Relaxed structures from a DFT study of a Ge vacancy near the interface of SiO2 on Si0.75Ge0.25(110) strained to Si

They can include metastable forms and reference structures, such as a clean host or a free molecule. Learned potentials proposed many of the starting structures, and made any amorphous part.

A periodic cell (Ge23H6O73Si128, charge -3, net moment 1 μB), relaxed in r2SCAN:
230
Lattice="10.8886 0 0 0 11.5491 0 -0.1192 0.8476 31.2664" pbc="T T T"
Si 1.488 4.096 0.56
Si 7.949 6.072 0.649
Si 1.473 0.319 0.65
Si 7.915 2.156 0.658
Si 2.849 6.033 0.698
Si 1.445 7.892 0.669
Si 2.708 9.876 0.736
Si 2.878 2.202 0.794
Si 8.053 9.929 0.827
Si 6.608 0.21 0.862
Si 6.661 4.13 0.861
Si 6.69 8.028 0.868
Si 10.868 0.293 2.53
Si 9.471 2.195 2.478
Si 0.001 4.112 2.468
Si 9.472 6.016 2.482
Ge -0.005 7.943 2.584
Si 9.511 9.915 2.645
Si 3.998 6.041 2.737
Si 3.967 9.896 2.725
Si 5.325 0.242 2.793
Si 4.018 2.176 2.808
Ge 5.381 4.119 2.841
Ge 5.376 7.984 2.824
Si 8.136 2.188 4.494
Si 1.26 4.156 4.508
Si 8.177 6.034 4.521
Si 1.212 0.254 4.575
Si 6.76 0.282 4.633
Si 2.656 6.034 4.647
Si 1.275 7.926 4.633
Ge 8.154 9.89 4.633
Ge 2.589 2.189 4.677
Si 6.828 4.124 4.7
Si 6.792 7.93 4.72
Ge 2.625 9.887 4.671
Si 10.813 0.221 6.544
Ge 9.449 2.167 6.507
Ge 10.86 4.145 6.526
Si 9.467 6.078 6.498
Si 5.439 0.245 6.584
Ge 4.068 2.208 6.621
Si 5.445 4.16 6.606
Si 3.997 6.024 6.609
Si 5.394 7.923 6.628
Si 10.844 7.966 6.579
Si 4.072 9.875 6.601
Si 9.468 9.855 6.623
Ge 8.061 6.038 8.449
Si 6.798 0.244 8.506
Ge 1.361 0.266 8.476
Si 8.089 2.207 8.488
Si 1.399 4.195 8.466
Si 1.377 7.909 8.465
Si 2.713 9.84 8.531
Si 8.065 9.815 8.538
Si 2.69 2.244 8.562
Si 6.687 4.09 8.596
Si 6.596 7.92 8.668
Ge 2.904 6.055 8.786
Si 9.516 2.214 10.379
Si 4.095 2.266 10.443
Si 0.039 4.111 10.384
Ge 9.551 6.064 10.386
Si 0.047 8.012 10.411
Si 9.519 9.879 10.402
Ge 5.376 11.796 10.43
Si 10.842 11.819 10.423
Ge 5.176 4.428 10.479
Si 4.07 9.791 10.475
Si 5.115 7.686 10.608
Si 3.044 6.199 11.948
Si 1.515 4.29 12.233
Si 2.703 2.244 12.33
Si 8.137 2.219 12.289
Si 6.744 4.088 12.301
Si 1.434 7.947 12.336
Si 1.369 11.85 12.327
Ge 8.112 6.046 12.358
Si 6.692 7.978 12.372
Si 2.702 9.925 12.384
Ge 8.143 9.873 12.355
Si 6.799 11.841 12.36
Si 4.083 2.202 14.248
Ge 9.59 2.268 14.178
Si 0.113 4.21 14.172
Ge 4.083 6.093 14.164
Si 9.566 6.077 14.247
Si 5.449 4.111 14.26
Si 0.032 7.976 14.264
Si 4.06 9.93 14.346
Si 9.526 9.857 14.314
Ge 0.032 11.796 14.308
Si 5.437 11.845 14.282
Si 5.446 8.029 14.37
Si 1.489 4.126 16.091
Si 2.805 2.187 16.21
Ge 8.248 2.23 16.201
Si 6.766 4.115 16.199
Si 2.782 6.049 16.17
Ge 8.116 6.072 16.153
Si 8.119 9.919 16.212
Si 6.8 11.849 16.204
Ge 1.346 7.978 16.294
Si 2.741 9.937 16.34
Si 1.382 11.863 16.296
Si 6.721 8.037 16.355
Si 0.219 4.21 18.004
Si 9.546 5.954 18.014
Si 9.693 2.346 18.124
Si 4.066 6.001 18.126
Si 9.442 9.989 18.123
Si 4.152 2.2 18.156
Si 5.486 4.128 18.167
Si 10.7 7.99 18.186
Si -0.005 11.834 18.216
Si 5.488 11.81 18.162
Si 5.318 7.957 18.32
Si 4.026 9.989 18.344
H 3.254 2.193 19.355
O 8.679 2.767 19.374
O 1.063 4.346 19.449
O 8.66 5.521 19.358
O 6.421 4.129 19.55
O 3.151 5.976 19.514
O 8.564 10.116 19.538
O 6.452 11.742 19.518
O 0.865 11.61 19.617
O 3.149 10.29 19.748
O 6.116 7.668 19.777
Si 7.997 4.143 19.892
Si 1.943 5.35 20.363
Si 7.45 10.864 20.42
Si 0.305 7.932 20.457
Si 1.784 10.659 20.544
O 1.06 6.57 20.962
O 1.08 9.269 20.991
H 9.883 7.943 21.145
Si 6.137 8.196 21.288
O 6.684 9.719 21.286
O 8.254 4.137 21.475
O 8.103 11.889 21.501
O 2.517 4.529 21.636
O 4.662 8.228 21.985
O 1.951 11.452 21.953
O 7.007 7.224 22.282
O 3.094 2.112 22.567
O 4.963 3.979 22.555
Si 3.362 3.704 22.699
Si 8.726 4.598 22.92
Si 7.709 0.825 22.985
O 6.615 2.006 23.001
O 9.199 6.153 23.017
Si 2.091 0.984 23.139
O 9.967 3.708 23.431
Si 8.117 7.276 23.474
O 0.712 1.681 23.644
Si 6.09 3.412 23.584
Si 4.48 8.341 23.586
O 8.45 8.87 23.652
O 9.04 1.26 23.772
O 7.377 4.368 23.817
O 7.028 11.158 23.773
O 3.257 9.312 23.956
H 0.45 9.594 24.097
Si 10.209 2.29 24.172
O 2.939 4.067 24.235
O 4.121 6.874 24.197
O 5.852 8.909 24.25
Si 7.255 9.709 24.403
O 2.695 11.784 24.45
O 0.84 9.908 24.916
O 5.336 3.267 25.023
O 7.816 6.856 25.034
Si 2.42 10.266 24.961
Si 3.888 3.801 25.532
Si 3.596 6.701 25.727
O 10.111 2.543 25.778
O 1.995 6.946 25.82
O 7.624 9.93 25.961
O 10.267 7.143 26.117
O 9.035 4.879 26.323
O 4.004 5.236 26.284
Si 8.789 6.479 26.282
O 3.24 2.689 26.491
O 2.886 10.054 26.499
H 6.682 12.25 26.478
O 4.349 7.848 26.568
Si 0.793 7.06 26.899
Si 9.448 3.446 26.955
Si 6.789 10.884 26.991
O 5.331 10.252 27.166
Si 4.074 9.275 27.282
O 8.125 2.795 27.633
O 8.108 7.045 27.628
O 1.361 1.329 27.789
Si 2.642 2.298 27.934
O 0.873 5.788 27.873
O 1.015 8.331 27.856
O 10.477 3.611 28.194
O 7.49 10.88 28.442
O 9.865 12.037 28.563
O 2.176 3.66 28.678
O 9.693 9.438 28.709
O 3.74 1.502 28.817
Si 0.793 4.492 28.815
O 3.854 8.897 28.838
O 7.37 4.955 28.897
Si 7.441 3.358 29.001
Si 7.403 6.554 28.998
Si 0.542 12.137 28.972
O 5.913 2.852 29.068
O 5.893 7.145 29.068
Si 0.372 9.192 29.05
O 1.123 10.628 29.102
Si 8.939 10.815 29.114
Si 4.785 2.072 29.921
Si 4.748 7.99 29.861
O 8.291 2.919 30.314
O 8.291 6.983 30.29
O 0.671 1.338 30.395
O 0.552 4.878 30.359
O 0.501 8.514 30.502
O 3.748 6.985 30.638
O 8.849 10.899 30.712
O 5.509 0.91 30.771
O 3.961 3.049 30.902
O 5.505 8.996 30.863
H 3.522 10.747 30.851
H 5.583 5.02 30.993

A periodic cell (Ge23H6O73Si128, charge -3, net moment 1 μB), relaxed in r2SCAN:
230
Lattice="10.8886 0 0 0 11.5491 0 -0.1192 0.8476 31.2664" pbc="T T T"
Si 1.482 4.112 0.575
Si 1.469 0.343 0.668
Si 7.905 2.17 0.671
Si 2.83 6.054 0.726
Si 7.934 6.098 0.659
Si 1.435 7.92 0.675
Si 6.585 0.23 0.849
Si 2.875 2.22 0.802
Si 2.699 9.899 0.754
Si 8.038 9.954 0.826
Si 6.656 4.149 0.868
Si 6.674 8.053 0.878
Si 10.854 0.31 2.535
Si 9.451 2.205 2.494
Si 10.87 4.125 2.47
Si 9.454 6.03 2.498
Ge 10.863 7.962 2.591
Si 9.493 9.938 2.646
Si 3.954 9.918 2.743
Si 5.323 0.254 2.798
Si 4.021 2.188 2.812
Ge 5.378 4.134 2.848
Si 3.992 6.055 2.763
Ge 5.362 8.006 2.838
Si 8.126 2.19 4.508
Si 1.242 4.163 4.515
Si 8.164 6.045 4.541
Si 1.189 0.273 4.58
Si 6.745 0.287 4.649
Ge 8.146 9.896 4.647
Ge 2.576 2.199 4.67
Si 6.82 4.128 4.712
Si 2.63 6.044 4.662
Si 1.255 7.935 4.651
Si 6.781 7.94 4.733
Ge 2.597 9.9 4.683
Ge 9.423 2.16 6.537
Ge 10.835 4.141 6.533
Si 9.452 6.077 6.512
Si 5.414 0.235 6.6
Si 10.807 0.228 6.563
Ge 4.026 2.192 6.639
Si 5.424 4.131 6.611
Si 4.025 6.028 6.586
Si 5.383 7.951 6.635
Si 10.825 7.963 6.595
Si 4.026 9.881 6.621
Si 9.464 9.869 6.635
Ge 1.279 0.241 8.546
Si 6.747 0.239 8.535
Si 8.075 2.169 8.53
Si 1.283 4.085 8.534
Ge 8.082 6.034 8.479
Si 1.286 7.966 8.536
Si 2.647 2.194 8.589
Si 6.72 4.083 8.558
Ge 2.675 6.021 8.591
Si 6.694 7.971 8.6
Si 2.686 9.847 8.566
Si 8.097 9.864 8.556
Si 3.976 2.175 10.515
Si 9.419 2.175 10.467
Ge 5.36 4.117 10.529
Si 10.834 4.056 10.466
Ge 9.487 6.031 10.47
Si -0.016 7.978 10.506
Si 4.002 9.82 10.531
Si 9.441 9.837 10.495
Ge 5.366 11.783 10.493
Si 10.775 11.782 10.517
Si 3.975 6.048 10.612
Si 5.369 7.921 10.566
Si 2.65 2.165 12.446
Si 8.051 2.204 12.401
Si 1.32 4.111 12.372
Si 1.338 11.764 12.39
Si 6.754 11.795 12.444
Si 6.656 4.11 12.538
Ge 8.074 6.025 12.464
Si 1.306 7.931 12.464
Si 2.676 9.837 12.477
Ge 8.055 9.802 12.473
Si 6.574 7.885 12.6
Ge 2.747 6.009 12.708
Si 4.073 2.114 14.343
Ge 9.542 2.203 14.263
Si 0.038 4.139 14.326
Si 9.552 6.059 14.334
Si 0.011 7.97 14.428
Si 9.487 9.823 14.397
Si 5.399 11.747 14.35
Ge 0.005 11.751 14.364
Si 5.269 4.13 14.487
Si 4.016 9.838 14.453
Si 5.173 7.786 14.605
Si 3.672 5.83 15.321
Si 1.743 4.296 15.975
Si 6.811 4.033 16.244
Ge 8.087 6.045 16.214
Ge 8.236 2.14 16.27
Si 2.764 2.19 16.264
Ge 1.523 7.771 16.326
Si 8.096 9.888 16.279
Si 6.764 11.796 16.269
Si 1.372 11.854 16.339
Si 6.7 8.015 16.405
Si 2.653 9.895 16.393
Si 4.185 5.953 17.805
Si 0.334 4.291 17.869
Si 9.605 6 18.006
Si 9.804 2.376 18.066
Si 10.779 8.023 18.142
Si 4.159 2.207 18.191
Si 5.57 4.1 18.201
Si 9.462 9.976 18.16
Si 0.002 11.833 18.242
Si 5.448 11.784 18.216
Si 5.305 7.927 18.334
Si 3.991 9.959 18.364
O 3.019 5.854 19.002
H 3.269 2.225 19.396
O 8.868 2.841 19.356
O 0.996 4.311 19.421
O 8.765 5.557 19.38
O 6.447 11.721 19.548
O 6.536 4.1 19.562
O 8.573 10.094 19.57
O 0.886 11.619 19.636
O 6.07 7.638 19.81
O 3.145 10.255 19.791
Si 8.115 4.168 19.892
Si 2.022 5.332 20.146
Si 0.38 7.906 20.408
Si 7.459 10.849 20.441
Si 1.778 10.652 20.57
O 1.283 6.602 20.829
O 1.044 9.279 21.015
H 9.986 7.778 21.134
Si 6.127 8.191 21.306
O 6.698 9.704 21.312
O 2.734 4.56 21.394
O 8.336 4.134 21.484
O 8.123 11.881 21.51
O 4.654 8.258 22.003
O 1.951 11.452 21.979
O 6.989 7.216 22.31
O 3.091 2.148 22.485
O 5.037 3.97 22.496
Si 3.427 3.734 22.567
Si 8.767 4.607 22.935
Si 7.748 0.828 22.992
O 6.644 1.996 23.017
O 9.207 6.17 23.044
Si 2.123 1.022 23.123
O 10.015 3.742 23.469
Si 8.107 7.275 23.49
Si 6.121 3.413 23.568
Si 4.476 8.38 23.599
O 0.755 1.712 23.672
O 8.449 8.864 23.672
O 9.084 1.282 23.761
O 7.412 4.358 23.82
O 7.074 11.169 23.798
O 3.259 9.353 23.974
O 2.968 4.125 24.097
H 0.469 9.726 24.109
Si 10.245 2.311 24.187
O 4.106 6.914 24.199
O 5.848 8.941 24.273
Si 7.266 9.715 24.421
O 2.766 11.846 24.436
O 0.864 10.018 24.934
O 5.319 3.293 24.985
O 7.79 6.856 25.048
Si 2.453 10.34 24.969
Si 3.852 3.831 25.437
Si 3.557 6.724 25.712
O 10.117 2.558 25.795
O 1.955 6.971 25.802
O 7.631 9.933 25.983
O 10.237 7.187 26.132
O 3.947 5.243 26.233
O 9.039 4.904 26.345
Si 8.769 6.5 26.294
O 3.171 2.727 26.394
O 2.918 10.116 26.509
H 6.627 12.236 26.474
O 4.3 7.848 26.59
Si 0.771 7.101 26.896
Si 9.457 3.468 26.965
Si 6.786 10.882 27.007
O 5.359 10.203 27.235
Si 4.061 9.281 27.304
O 8.083 7.072 27.639
O 8.134 2.82 27.652
O 1.367 1.365 27.786
O 1.018 8.379 27.841
Si 2.643 2.349 27.871
O 0.847 5.843 27.891
O 10.486 3.638 28.204
O 7.506 10.933 28.448
O 2.192 3.713 28.625
O 9.88 12.078 28.587
O 3.767 1.573 28.744
O 9.704 9.478 28.718
Si 0.804 4.528 28.806
O 7.398 4.984 28.935
O 3.819 8.894 28.86
Si 7.458 3.385 29.021
Si 7.394 6.583 29.015
Si 0.385 9.231 29.046
Si 0.561 12.176 28.978
O 5.927 2.9 29.093
O 5.874 7.151 29.093
O 1.138 10.665 29.111
Si 8.95 10.855 29.123
Si 4.774 2.112 29.897
Si 4.729 8.001 29.879
O 8.303 2.936 30.335
O 8.276 7.035 30.305
O 0.697 1.375 30.403
O 0.58 4.892 30.36
O 0.519 8.54 30.495
O 3.745 6.999 30.681
O 8.846 10.921 30.723
O 5.477 0.942 30.762
O 3.927 3.069 30.882
O 5.489 9.016 30.874
H 3.521 10.77 30.875
H 5.562 5.033 31.014

A periodic cell (Ge23H6O73Si128, charge -2), relaxed in r2SCAN:
230
Lattice="10.8886 0 0 0 11.5491 0 -0.1192 0.8476 31.2664" pbc="T T T"
Si 1.522 0.328 0.649
Si 7.975 2.169 0.649
Si 1.533 4.101 0.562
Si 8.006 6.092 0.636
Si 2.892 6.043 0.71
Si 1.496 7.906 0.685
Si 2.762 9.889 0.736
Si 2.929 2.211 0.794
Si 6.725 4.145 0.849
Si 8.1 9.942 0.826
Si 6.66 0.228 0.862
Si 6.737 8.041 0.853
Si 0.042 0.305 2.536
Si 9.533 2.207 2.481
Si 0.062 4.126 2.488
Si 9.533 6.03 2.482
Ge 0.057 7.954 2.61
Si 9.572 9.927 2.644
Si 4.03 9.909 2.723
Si 5.393 0.254 2.805
Si 4.085 2.188 2.806
Ge 5.448 4.129 2.827
Si 4.058 6.047 2.752
Ge 5.432 7.992 2.811
Si 8.208 2.198 4.501
Si 1.332 4.162 4.538
Si 8.247 6.045 4.523
Si 1.288 0.272 4.572
Si 6.831 0.29 4.65
Ge 8.229 9.899 4.639
Ge 2.669 2.2 4.681
Si 6.897 4.132 4.681
Si 2.722 6.044 4.673
Si 1.348 7.941 4.66
Si 6.861 7.942 4.694
Ge 2.697 9.902 4.674
Si 0.012 0.244 6.538
Ge 9.52 2.173 6.518
Si 9.544 6.086 6.503
Si 5.526 0.251 6.612
Ge 4.132 2.205 6.638
Si 5.523 4.149 6.585
Ge 0.039 4.156 6.557
Si 4.118 6.038 6.611
Si 0.034 7.969 6.613
Si 5.485 7.962 6.606
Si 4.135 9.895 6.608
Si 9.569 9.883 6.619
Ge 1.389 0.266 8.504
Si 8.193 2.201 8.516
Si 6.828 4.1 8.517
Ge 8.19 6.059 8.476
Si 2.775 9.866 8.541
Si 6.871 0.256 8.551
Si 2.739 2.226 8.57
Si 1.389 4.128 8.565
Si 1.4 7.968 8.558
Si 6.805 8.002 8.556
Si 8.233 9.868 8.559
Ge 2.809 6.044 8.659
Si 9.572 2.222 10.445
Ge 5.438 4.16 10.447
Si 4.04 2.221 10.505
Ge 9.617 6.047 10.466
Si 5.456 7.956 10.477
Si 4.069 9.847 10.506
Si 9.622 9.834 10.488
Si -0.014 11.808 10.461
Ge 5.419 11.817 10.465
Si 0.126 4.114 10.558
Si 0.185 7.937 10.588
Si 4.077 6.09 10.743
Si 8.145 2.199 12.325
Si 2.643 2.2 12.408
Si 6.776 4.09 12.402
Ge 8.129 6.06 12.403
Si 6.734 8.007 12.441
Si 2.698 9.902 12.439
Ge 8.176 9.889 12.391
Si 1.347 11.807 12.371
Si 6.801 11.837 12.407
Si 1.539 4.27 12.5
Si 1.55 7.873 12.603
Ge 3.412 6.123 13.378
Si 5.194 4.218 14.13
Si 5.194 7.898 14.227
Si 4.056 2.182 14.273
Ge 9.51 2.236 14.257
Si 0.02 4.146 14.296
Si 9.538 6.065 14.318
Ge -0.014 11.783 14.349
Si 5.412 11.837 14.315
Si -0.02 7.99 14.366
Si 4.047 9.933 14.37
Si 9.471 9.861 14.38
Si 2.733 6.069 15.963
Si 6.574 4.175 16.086
Si 2.745 2.188 16.224
Ge 8.079 2.255 16.199
Si 1.445 4.142 16.166
Ge 8.005 6.071 16.162
Si 6.525 7.976 16.249
Si 7.973 9.866 16.206
Si 6.719 11.835 16.245
Si 2.678 9.92 16.337
Si 1.335 11.857 16.321
Ge 1.289 7.948 16.374
Si 0.125 4.193 18.042
Si 9.454 5.946 18.021
Si 3.921 6.002 18.01
Si 9.563 2.352 18.11
Si 5.369 4.155 18.109
Si 9.33 9.946 18.109
Si 4.08 2.202 18.167
Si 10.609 7.976 18.224
Si 5.404 11.809 18.194
Si 10.767 11.815 18.194
Si 5.195 7.935 18.295
Si 3.945 9.988 18.341
H 3.174 2.217 19.36
O 8.57 2.767 19.376
O 8.595 5.524 19.381
O 2.953 5.943 19.361
O 6.335 4.175 19.467
O 0.887 4.311 19.532
O 8.474 10.11 19.527
O 6.372 11.747 19.543
O 0.728 11.588 19.606
O 6.018 7.656 19.744
O 3.039 10.296 19.713
Si 7.892 4.152 19.88
Si 1.841 5.338 20.348
Si 7.376 10.857 20.429
Si 0.223 7.926 20.496
Si 1.683 10.661 20.528
O 1.003 6.571 20.983
O 1.004 9.268 20.989
H 9.813 7.937 21.201
Si 6.065 8.176 21.262
O 6.609 9.7 21.276
O 8.102 4.134 21.471
O 8.05 11.868 21.507
O 2.519 4.551 21.593
O 1.906 11.476 21.911
O 4.596 8.212 21.974
O 6.944 7.208 22.259
O 3.053 2.122 22.547
O 4.936 3.979 22.547
Si 3.331 3.711 22.675
Si 8.656 4.583 22.894
Si 7.669 0.817 22.99
O 6.579 2 23.001
O 9.142 6.136 22.976
Si 2.051 0.986 23.111
O 9.906 3.689 23.371
Si 8.071 7.267 23.437
O 0.678 1.689 23.618
Si 6.054 3.406 23.581
Si 4.43 8.335 23.575
O 8.395 8.861 23.612
O 8.999 1.251 23.781
O 7.34 4.361 23.84
O 6.979 11.155 23.781
O 3.196 9.285 23.962
Si 10.174 2.288 24.14
O 2.906 4.077 24.215
O 4.097 6.866 24.198
O 5.802 8.907 24.237
Si 7.212 9.697 24.382
O 2.669 11.789 24.423
H 0.404 9.195 24.739
O 0.791 10.063 24.86
O 5.296 3.26 25.017
O 7.827 6.862 25.019
Si 2.392 10.281 24.953
Si 3.85 3.803 25.512
O 10.114 2.569 25.748
Si 3.589 6.703 25.729
O 1.987 6.973 25.834
O 7.606 9.899 25.941
O 10.284 7.19 26.125
O 9.079 4.911 26.328
O 3.968 5.23 26.282
Si 8.803 6.504 26.264
O 3.212 2.695 26.483
O 2.9 10.05 26.485
H 6.706 12.237 26.476
O 4.354 7.837 26.578
Si 9.475 3.464 26.936
Si 0.802 7.061 26.928
Si 6.802 10.868 26.979
O 5.341 10.252 27.185
Si 4.083 9.273 27.276
O 8.151 2.817 27.622
O 8.124 7.065 27.616
O 1.39 1.322 27.814
Si 2.662 2.304 27.94
O 0.875 5.789 27.896
O 1.039 8.329 27.889
O 10.502 3.603 28.187
O 7.52 10.862 28.427
O 9.893 12.035 28.568
O 2.196 3.659 28.702
O 9.722 9.431 28.73
O 3.78 1.526 28.819
Si 0.808 4.483 28.825
O 3.871 8.893 28.841
O 7.425 4.972 28.918
Si 7.488 3.373 28.997
Si 7.441 6.572 28.992
Si 0.565 12.136 28.988
O 5.961 2.87 29.082
O 5.927 7.149 29.079
Si 0.398 9.194 29.079
O 1.147 10.63 29.141
Si 8.962 10.813 29.106
Si 4.829 2.09 29.919
Si 4.784 8.004 29.857
O 8.344 2.926 30.31
O 8.337 7.01 30.281
O 0.689 1.341 30.415
O 0.575 4.87 30.378
O 0.528 8.521 30.538
O 3.805 7.002 30.671
O 8.876 10.91 30.707
O 5.549 0.93 30.784
O 4.011 3.068 30.91
O 5.552 9.016 30.853
H 3.578 10.754 30.853
H 5.637 5.032 30.992

A periodic cell (Ge23H6O73Si128, charge -2), relaxed in r2SCAN:
230
Lattice="10.8886 0 0 0 11.5491 0 -0.1192 0.8476 31.2664" pbc="T T T"
Si 1.479 4.099 0.566
Si 1.463 0.331 0.658
Si 7.897 2.161 0.665
Si 2.828 6.041 0.716
Si 7.927 6.088 0.656
Si 1.431 7.905 0.666
Si 2.692 9.887 0.747
Si 6.578 0.219 0.847
Si 2.87 2.207 0.802
Si 8.035 9.945 0.819
Si 6.648 4.138 0.863
Si 6.669 8.043 0.867
Si 10.847 0.298 2.536
Si 9.447 2.197 2.496
Si 10.865 4.117 2.474
Si 9.448 6.021 2.494
Ge 10.859 7.949 2.584
Si 3.947 9.904 2.738
Si 9.484 9.922 2.65
Si 5.315 0.243 2.798
Si 4.015 2.181 2.815
Ge 5.372 4.124 2.846
Si 3.988 6.046 2.754
Ge 5.358 7.995 2.828
Si 8.116 2.185 4.514
Si 1.24 4.15 4.518
Si 8.156 6.035 4.537
Si 1.19 0.261 4.582
Si 1.25 7.933 4.639
Ge 8.14 9.892 4.647
Si 6.737 0.279 4.65
Ge 2.574 2.189 4.676
Si 6.808 4.121 4.711
Si 2.626 6.037 4.652
Si 6.772 7.935 4.721
Ge 2.599 9.892 4.681
Ge 9.417 2.157 6.533
Ge 10.828 4.136 6.531
Si 9.45 6.072 6.511
Si 5.408 0.24 6.6
Si 10.803 0.229 6.559
Ge 4.018 2.189 6.643
Si 5.415 4.131 6.613
Si 4.018 6.028 6.581
Si 5.381 7.952 6.632
Si 10.822 7.963 6.59
Si 4.025 9.882 6.62
Si 9.463 9.87 6.632
Ge 1.271 0.24 8.544
Si 6.745 0.241 8.533
Si 8.07 2.174 8.524
Si 1.28 4.092 8.528
Ge 8.08 6.04 8.476
Si 1.282 7.968 8.533
Si 2.64 2.196 8.591
Si 6.716 4.088 8.558
Ge 2.674 6.028 8.582
Si 6.691 7.973 8.597
Si 2.683 9.851 8.567
Si 8.095 9.866 8.556
Si 3.976 2.182 10.515
Si 9.417 2.183 10.466
Ge 5.359 4.125 10.531
Si 10.829 4.066 10.461
Ge 9.484 6.04 10.467
Si -0.019 7.986 10.503
Si 4.001 9.827 10.529
Si 9.431 9.836 10.501
Ge 5.364 11.789 10.492
Si 10.765 11.784 10.523
Si 3.974 6.057 10.604
Si 5.367 7.929 10.562
Si 2.65 2.173 12.445
Si 8.051 2.212 12.402
Si 1.323 4.12 12.362
Si 1.339 11.771 12.389
Si 6.754 11.805 12.442
Si 6.654 4.117 12.542
Ge 8.072 6.03 12.464
Si 1.31 7.936 12.456
Si 2.676 9.844 12.475
Ge 8.046 9.806 12.481
Si 6.562 7.883 12.603
Ge 2.754 6.016 12.699
Si 4.074 2.123 14.34
Ge 9.547 2.212 14.259
Si 0.042 4.151 14.316
Si 9.555 6.068 14.331
Si 5.402 11.759 14.348
Si 0.016 7.977 14.421
Si 9.491 9.829 14.397
Ge 0.006 11.759 14.361
Si 5.269 4.139 14.495
Si 4.014 9.852 14.453
Si 5.162 7.797 14.625
Si 3.68 5.837 15.354
Si 1.749 4.303 15.967
Si 6.818 4.039 16.247
Ge 8.091 6.052 16.211
Ge 8.243 2.147 16.266
Si 2.773 2.197 16.265
Ge 1.53 7.789 16.316
Si 8.1 9.895 16.278
Si 6.769 11.804 16.265
Si 1.371 11.868 16.338
Si 6.706 8.021 16.412
Si 2.656 9.913 16.393
Si 4.199 5.958 17.82
Si 0.342 4.304 17.867
Si 9.612 6.011 18.002
Si 9.813 2.386 18.062
Si 10.791 8.03 18.138
Si 4.167 2.212 18.195
Si 5.581 4.103 18.207
Si 9.469 9.983 18.16
Si 0.006 11.842 18.245
Si 5.457 11.789 18.216
Si 5.311 7.936 18.342
Si 3.996 9.967 18.368
O 3.022 5.855 18.999
O 8.877 2.858 19.345
H 3.272 2.231 19.396
O 1.002 4.317 19.415
O 8.768 5.572 19.371
O 6.463 11.723 19.539
O 6.546 4.108 19.566
O 8.58 10.091 19.566
O 0.894 11.626 19.632
O 6.072 7.642 19.814
O 3.149 10.262 19.789
Si 8.126 4.181 19.893
Si 2.028 5.335 20.15
Si 0.387 7.91 20.408
Si 7.469 10.85 20.441
Si 1.782 10.659 20.572
O 1.29 6.607 20.826
O 1.047 9.285 21.009
H 9.987 7.778 21.121
Si 6.13 8.196 21.312
O 6.702 9.708 21.308
O 2.738 4.559 21.393
O 8.359 4.147 21.48
O 8.131 11.882 21.507
O 4.655 8.264 22.004
O 1.954 11.455 21.98
O 6.991 7.221 22.314
O 3.098 2.148 22.485
O 5.042 3.972 22.494
Si 3.432 3.734 22.568
Si 8.775 4.614 22.937
Si 7.755 0.831 22.989
O 6.652 2.001 23.008
O 9.212 6.179 23.05
Si 2.128 1.024 23.126
O 10.021 3.749 23.476
Si 8.108 7.28 23.496
Si 6.127 3.415 23.563
Si 4.474 8.384 23.601
O 0.763 1.717 23.673
O 8.448 8.869 23.683
O 9.092 1.286 23.755
O 7.416 4.362 23.814
O 7.08 11.176 23.8
O 3.251 9.349 23.977
O 2.973 4.124 24.098
H 0.456 9.735 24.123
Si 10.251 2.314 24.185
O 4.111 6.915 24.198
O 5.843 8.951 24.276
Si 7.263 9.723 24.427
O 2.768 11.844 24.439
O 0.86 10.021 24.946
O 5.326 3.291 24.983
Si 2.45 10.339 24.971
O 7.788 6.855 25.053
Si 3.861 3.83 25.435
Si 3.563 6.72 25.711
O 10.119 2.552 25.796
O 1.96 6.964 25.807
O 7.621 9.94 25.992
O 10.239 7.176 26.133
O 3.956 5.241 26.234
O 9.033 4.897 26.349
Si 8.77 6.494 26.293
O 3.178 2.728 26.398
O 2.918 10.113 26.512
H 6.61 12.239 26.489
O 4.305 7.846 26.592
Si 0.774 7.093 26.895
Si 9.455 3.461 26.962
Si 6.776 10.884 27.017
Si 4.057 9.275 27.305
O 5.355 10.199 27.26
O 8.089 7.063 27.644
O 8.134 2.811 27.655
O 1.369 1.358 27.786
O 1.014 8.373 27.842
Si 2.644 2.345 27.869
O 0.85 5.839 27.898
O 10.483 3.631 28.205
O 7.5 10.937 28.46
O 2.189 3.702 28.636
O 9.879 12.074 28.586
O 3.764 1.566 28.748
O 9.697 9.473 28.721
Si 0.801 4.519 28.803
O 3.808 8.879 28.861
Si 7.461 3.375 29.021
O 7.399 4.974 28.95
Si 7.398 6.574 29.014
Si 0.379 9.224 29.042
Si 0.56 12.169 28.971
O 5.931 2.89 29.108
O 5.879 7.142 29.1
O 1.133 10.658 29.12
Si 8.948 10.853 29.122
Si 4.772 2.1 29.898
Si 4.725 7.99 29.871
O 8.306 2.924 30.34
O 8.279 7.021 30.311
O 0.691 1.368 30.401
O 0.57 4.878 30.362
O 0.508 8.531 30.495
O 3.747 6.984 30.681
O 8.854 10.92 30.728
O 5.471 0.928 30.767
O 3.928 3.052 30.895
O 5.478 9.008 30.874
H 3.519 10.76 30.873
H 5.551 5.023 31.014
